{"compound": "TaTe4I", "space_group": "P-1", "system": "ultrathin sheet, 1-layer", "method": "LDA", "calculated band gap [eV]": 0.66}
{"compound": "Li2TlAsI6", "system": "slab cut parallel to the (11-20) plane, thickness t ≈ 11 Å (ordered-cell indices), Br substitution at the outermost I sites", "method": "HSE06", "remark": "doubtful: a label or description may not fit the structure that was computed", "ionization potential [eV]": 6.56}
{"compound": "Cr15Sb", "space_group": "Cm", "system": "middle pair", "method": "r²SCAN+rVV10", "remark": "doubtful: it includes the strain energy of another functional's geometry", "interaction energy of the pair (negative for attraction) [eV]": -0.209}
{"compound": "HfTa", "space_group": "Pm-3m", "method": "HISS", "calculated band gap [eV]": 0.00}
{"compound": "La3Bi2Te", "space_group": "Immm", "system": "(100) surface, 9.2 Å film", "method": "LDA", "work function [eV]": 3.54}
{"compound": "Pt5NiP", "space_group": "P4/mmm", "method": "PBEsol", "remark": "not the ground state; doubtful", "density of states within about 0.4 eV of the Fermi level [states/eV per atom]": 1.176}
{"compound": "(100)-oriented Cs3AuGe4 surface", "space_group": "Pmmn", "system": "slab thickness = 17.8 Å", "method": "PBEsol", "electron affinity [eV]": 2.21}
{"compound": "(110)-oriented Ba8Pt3Pd2 surface", "space_group": "C2/m", "system": "slab thickness = 22.9 Å", "method": "HISS", "remark": "doubtful: the differences between the cells may be largely numerical noise or rounding", "work function [eV]": 2.23}
{"compound": "SrPb2B3P3O15", "space_group": "C2", "method": "MACE-MPA-0 (machine-learned potential)", "energy of formation [eV per atom]": -2.48}
{"compound": "Rh2AgGa2", "space_group": "P4/mbm", "method": "r²SCAN", "density of states within about 0.2 eV of the Fermi level [states/eV per atom]": 0.342}
{"compound": "Na2MnSnSe4", "space_group": "I-4", "system": "V_Sn^{0} defect, supercell size: 32 atoms", "method": "PBEsol+DMFT", "largest lasting moment of a d shell in the paramagnet [μB]": 4.238, "largest instantaneous moment of a d shell [μB]": 4.331}
{"compound": "MgLaNi2Si2", "space_group": "P-3m1", "system": "V_La^{0} defect, supercell size: 24 atoms", "method": "PBEsol", "density of states within about 0.4 eV of the Fermi level [states/eV per atom]": 0.568}
{"compound": "ordered Mg0.5Zn0.5Se", "space_group": "P1", "method": "LC-ωPBE", "calculated widest gap near the Fermi level [eV]": 7.620, "calculated gap between filled and empty levels [eV]": 7.620}
{"compound": "Hf3Pt2NiAl3", "space_group": "P-62m", "method": "HSE06", "density of states within about 0.2 eV of the Fermi level [states/eV per atom]": 0.189}
{"compound": "(100)-oriented Sr2Ag2NiO2Se2 surface", "space_group": "I4/mmm", "system": "slab thickness = 7.9 Å", "method": "HISS", "net moment [μB per atom]": 0.11}
{"compound": "GaAl2P3", "space_group": "P63mc", "system": "neutral P vacancy (next to 3 Al and 1 Ga), 36-atom cell, from the pure elements", "method": "SevenNet-0+D3(BJ) (machine-learned potential)", "defect formation energy [eV]": 3.35}
{"compound": "Rb2LaBiSe4", "space_group": "P2/m", "system": "Zn substituting for Bi, 1 in 4", "method": "LDA", "net spin moment of the cell [μB]": 1, "largest spin moment on one atom [μB]": 0.442}
{"compound": "Ta2NbV3N6", "space_group": "P-6", "system": "Nb_Ta^{0} defect (site 1 of 2), supercell size: 36 atoms", "method": "PBEsol+DMFT", "largest lasting moment of a d shell in the paramagnet [μB]": 0.111, "largest instantaneous moment of a d shell [μB]": 1.731}
{"compound": "MgScCo4B4", "space_group": "P4/mmm", "system": "B_Co^{0} defect, 40-site supercell, all Δμ = 0 relative to the elemental phases", "method": "HSE06", "remark": "doubtful: it includes the strain energy of another functional's geometry", "defect formation energy [eV]": 1.33}
{"compound": "(100)-oriented Rh2Pt surface", "space_group": "I4/mmm", "system": "slab thickness = 4.1 Å", "method": "r²SCAN", "mean distance to the nearest neighbour [Å]": 2.550, "distance between the film's outermost nuclei [Å]": 2.843, "shortest distance between two atoms [Å]": 2.399}
{"compound": "(100)-oriented CrRh8 surface", "space_group": "I4/mmm", "system": "slab thickness = 8.0 Å", "method": "HSE06", "remark": "doubtful: it includes the strain energy of another functional's geometry", "surface energy [J/m²]": 2.62}
{"compound": "NiSnBi", "system": "slab cut parallel to the (11-20) plane, thickness t ≈ 8 Å (ordered-cell indices), Sb substitution at the outermost Sn sites", "method": "vdW-DF-cx", "work function [eV]": 4.21}
{"compound": "Ca4Ta4SO13", "space_group": "P1", "system": "closely spaced dopants", "method": "MACE-MPA-0 (machine-learned potential)", "interaction energy of the pair (negative for attraction) [eV]": -0.601}
{"compound": "CaSe2O5", "space_group": "C2/c", "system": "neutral O vacancy (site 3 of 3), 32-atom cell", "method": "r²SCAN0", "calculated widest gap near the Fermi level [eV]": 4.237, "calculated gap between filled and empty levels [eV]": 4.237}